Computed values

[vdW-DF2] NbV4Si3 [I4/mcm]: D(E) averaged from about 0.4 eV below to about 0.4 eV above EF = 0.851 states/eV per atom
[PBE] cubic trivanadium silicide, arsenic-for-silicon substitution, 25% As (remark: doubtful): D(E) averaged from about 0.4 eV below to about 0.4 eV above EF = 1.050 states/eV per atom
[PBE] BaSr [Pm-3m], K substituting for Ba, 1 in 16: D(E) averaged from about 0.4 eV below to about 0.4 eV above EF = 1.497 states/eV per atom
[PBEsol] CN₂NbW₂ [C2], neutral tungsten-on-niobium antisite, 24-atom cell: D(E) averaged from about 0.4 eV below to about 0.4 eV above EF = 0.318 states/eV per atom
[PBEsol] LaHg [P4/mmm], under +3% of biaxial strain in the (001) plane: D(E) averaged from about 0.4 eV below to about 0.4 eV above EF = 1.146 states/eV per atom
[PBEsol] Hf₂N₆W₃Zr [P6̄]: D(E) averaged from about 0.4 eV below to about 0.4 eV above EF = 0.120 states/eV per atom
[GFN1-xTB (tight binding)] CGeSi₂ [R3m], neutral silicon-on-carbon antisite (next to 3 Ge and 1 Si), 32-atom cell: D(E) averaged from about 0.4 eV below to about 0.4 eV above EF = 0.172 states/eV per atom
[r2SCAN+SOC] Mo₂Ta₃W [Amm2], neutral tantalum-on-molybdenum antisite (8-fold site), 24-atom cell: D(E) averaged from about 0.4 eV below to about 0.4 eV above EF = 0.717 states/eV per atom
[PBEsol] ordered Si₀.₅Sn₀.₅ [P3m1], lead-for-tin substitution (next to 4 Sn), 1 in 12: D(E) averaged from about 0.4 eV below to about 0.4 eV above EF = 0.180 states/eV per atom
[PBEsol] Ge₆Hf₂Ni₇Zr₂ [Fmmm]: D(E) averaged from about 0.4 eV below to about 0.4 eV above EF = 0.747 states/eV per atom
[r2SCAN] TaNb2N3 [Amm2], Hf substituting for Ta, 1 in 5: D(E) averaged from about 0.4 eV below to about 0.4 eV above EF = 0.224 states/eV per atom
[PBEsol] WSiC2 [P3m1], In substituting for W (site 1 of 2), 1 in 8: D(E) averaged from about 0.4 eV below to about 0.4 eV above EF = 0.301 states/eV per atom
[PBE] C₄HfTa₃ [Pm3̄m], neutral carbon-site vacancy (next to 2 Hf and 4 Ta), 32-atom cell: D(E) averaged from about 0.4 eV below to about 0.4 eV above EF = 0.311 states/eV per atom
[BLYP] ε-nickel nitride, neutral interstitial nitrogen, 24-atom cell: D(E) averaged from about 0.4 eV below to about 0.4 eV above EF = 0.621 states/eV per atom
[LDA] S₂Se₂TaW [P3m1], bromine-for-selenium substitution (next to 3 W), 1 in 8 (remark: doubtful: the cells may differ in a second way, such as a distortion that only some of them made, so their differences needn't come from the stated change): D(E) averaged from about 0.4 eV below to about 0.4 eV above EF = 0.415 states/eV per atom
[vdW-DF-C09] Al₂AsIn₂Sb₃ [R3m]: D(E) averaged from about 0.4 eV below to about 0.4 eV above EF = 0.040 states/eV per atom
[AM05] HfWN2 [P-6m2], neutral B interstitial, 32-atom cell: D(E) averaged from about 0.4 eV below to about 0.4 eV above EF = 0.405 states/eV per atom
[LDA+SOC] α-tin monoxide [P4/nmm], antimony-for-tin substitution, 25% Sb: D(E) averaged from about 0.4 eV below to about 0.4 eV above EF = 0.223 states/eV per atom
[r2SCAN] AlCNbW [P6̄m2], neutral aluminum-site vacancy (next to 6 Al and 6 Nb), 32-atom cell: D(E) averaged from about 0.4 eV below to about 0.4 eV above EF = 0.442 states/eV per atom
[rSCAN] NbS₂Se₂W [P3m1], chromium-for-tungsten substitution, 1 in 4 (remark: doubtful): D(E) averaged from about 0.4 eV below to about 0.4 eV above EF = 0.377 states/eV per atom
[LDA] ordered HfSe₀.₅Te₁.₅ [P3m1], neutral hafnium-site vacancy (next to 6 Te), 24-atom cell: D(E) averaged from about 0.4 eV below to about 0.4 eV above EF = 0.494 states/eV per atom
[r2SCAN] hexagonal Pd2Ge [P-62m]: D(E) averaged from about 0.4 eV below to about 0.4 eV above EF = 0.227 states/eV per atom
[PBEsol+SOC] bcc tungsten: D(E) averaged from about 0.4 eV below to about 0.4 eV above EF = 0.463 states/eV per atom
[r2SCAN+rVV10] Ag₂S₃Ta₂Te₃ [Amm2]: D(E) averaged from about 0.4 eV below to about 0.4 eV above EF = 0.154 states/eV per atom